Task: estimate the rev-vdW-DF2 result for SiFCH3 on the Si-terminated (110) surface of Mo5Si3.
Answer: shortest interfacial Si–Mo bond, adsorbate Si to surface Mo 2.53 Å, d_C–H of the adsorbed species 1.10 Å, d_C–Si of the adsorbed species 1.88 Å and d_Si–F of the adsorbed species 1.64 Å